First-principles data

gaseous ZnCl2(C2H4), name: dichloro(ethylene)zinc by PBE0-D3(BJ)//ωB97X-D3(BJ) (remark: not checked against measurements; DFT may falsely share the charge between the ion's pieces) => adiabatic ionization potential (cation consists of loosely bound fragments) 9.68 eV
layer-doped t-ZrO2 (P42/nmc, La cation fraction 12.5%, adjacent cation planes parallel to the polar phase's ac plane filled in succession, charge compensated by vacancies on 3.12% of the O sublattice), σ = 0, Zr28La4O62 supercell by DFT (PBEsol) (remark: not checked against measurements; the tetragonal cell is distorted, and is tetragonal only on average) => calculated bandgap energy (counting any defect levels) 3.70 eV
amorphous InGaZnO4 of low density (4.75 g/cm³), O atom (bonded to 2 In and 1 Ga; 3.12 Å from the defect) at an O vacancy (charge 0; the missing O was bonded to 1 In, 1 Ga and 1 Zn; nearest metals In at 1.7 Å, Ga at 1.7 Å, Zn at 2.4 Å, Ga at 3.0 Å and Zn at 3.7 Å) by LAK on r²SCAN geometries (remark: such values missed their lab check; a learned potential made the glass; the sign means little, as η is near 1) => C_Q(¹⁷O) -4.56 MHz
Cu2O(100) with a bridging OH density of 5.6 nm⁻², as a model of the native oxide on Cu, reaction O-H* + MoCl5 → O-MoCl4* + HCl at a full inhibitor layer of butylphosphonic acid (bound by BuPO3H2 + OH* → PC4H10O3* + H2O; 5.6 per nm²), less one molecule per cell,, cell footprint 1.43 nm², gas pressure set to 10 Pa by transition-state theory on r²SCAN+rVV10 (remark: not checked against measurements; a higher saddle may lie on the way; a surface atom is drawn up, over an unknown barrier; an unconfirmed saddle; its electronic state is in doubt; the adsorbed precursor is ionized, so this holds only at about one per cell; the reference layer relaxed to a lower form; with estimated vibrations) => E_a(from adsorbed state, 400 °C) in the Arrhenius rate law 1.12 eV, log10 of the attempt frequency for reaction from the adsorbed state in s⁻¹ at 400 °C 11.3, log10[k(400 °C)/s⁻¹] for the adsorbed precursor state reacting 3.0
K_i in amorphous Si3N4, for q = +1, averaged over cells with only the lowest-energy site of each counted by DFT (r2SCAN) (remark: a learned potential made the glass; the guest binds to a flaw of the glass in some cells) => atoms-in-molecules (AIM) charge on K 0.80 e, total spin moment M_tot 0 Bohr magnetons
clean TiN(100), O atom (bonded to C, and to Ti of the surface; O-C 1.17 Å, O-surface Ti 2.50 Å) of intact adsorbed tricarbonyl(2,3-dimethylbutadiene)ruthenium, adsorption density 0.86 nm⁻² by RPBE ΔSCF on r²SCAN+rVV10 geometries (remark: not checked against measurements) => O 1s XPS chemical shift with respect to O bound to C in gas-phase Ru(DMBD)(CO)3, aligned to the vacuum level by adding the adsorbate-free surface's work function -3.08 eV
InRuSc2 (space group P4/mmm), (101)-oriented single crystal, current direction [010], completely diffuse boundary scattering at the surfaces by r²SCAN + a Boltzmann size-effect model (remark: not checked against measurements; its bulk resistivity comes from a calculation that missed its lab check) => resistivity of a 5 nm wide square wire at 295 K 37.1 μΩ-cm, resistivity of a 10 nm wide square wire at 295 K 28.5 μΩ-cm, resistivity of a 20 nm wide square wire at 295 K 23.5 μΩ-cm
cubic diamond (C), substitutional antimony dopant, uncharged, spin magnetic moment 1 μ_B by PBEsol (partly with r²SCAN force constants) + T-matrix and Boltzmann transport (remark: the same calculation in r2SCAN missed its lab check; leaves out scattering by the defect's spin or reorientation; rough, as it's largely extrapolated to long waves; rough, as its electronic state depends on the k-points; the force constants are rough; sensitive to a small gap between the defect's levels) => k_L (300 K, defect conc. 1e21 cm⁻³) 107 W/(m·K)
butanal adsorbed on amorphous Al2O3 with 7.2 OH per nm², coverage 0.90 × 10¹⁴ cm⁻², molecular state by HSE06-D3//r²SCAN+rVV10 (remark: not checked against measurements; one small patch, and a learned potential made the glass; the surface is metastable, as it has a lower form) => adsorption energy (negative if bound) -1.15 eV
rearranged form of α-cristobalite SiO2(101) with NH2, after replacing 1.2 NH2 per nm² by Cl, reaction NH2(surface) + HCl(g) → Cl(surface) + NH3(g), in-plane supercell area: 1.63 nm2 by r²SCAN+rVV10 (remark: not checked against measurements; the surface is metastable, as it has a lower form) => coverage-averaged reaction energy, 0 → this coverage -0.31 eV, mean reaction energy between 0.6 nm⁻² and this coverage -0.35 eV
bare TiSi2(001) in the C54 phase, HfCl4 adsorbed on a full inhibitor layer of butanethiol (bound by BuSH → C4H9S* + H*; 5.1 per nm²), 1.57 nm² periodic slab model by transition-state theory on optB88-vdW//r²SCAN+rVV10 (remark: not checked against measurements; the slab has a lower form; with estimated vibrations) => log10 of the first-order rate constant for molecular desorption in s⁻¹ at 150 °C 11.2, log10 of the first-order rate constant for molecular desorption in s⁻¹ at 250 °C 12.2, log10 of the first-order rate constant for molecular desorption in s⁻¹ at 350 °C 12.9
Ni–Sr pair (neutral atoms, isolated), lowest-energy electronic solution found, vs. two non-interacting atoms by scalar-relativistic MP2 (remark: not checked against measurements; far from CCSD(T), as second order isn't enough) => energy relative to the separated atoms at R = 1.3 Å 21.24 eV, energy relative to the separated atoms at R = 1.4 Å 11.26 eV, energy relative to the separated atoms at R = 1.5 Å 5.071 eV, energy relative to the separated atoms at R = 1.6 Å 1.345 eV, energy relative to the separated atoms at R = 1.8 Å -2.022 eV, energy relative to the separated atoms at R = 2 Å -2.955 eV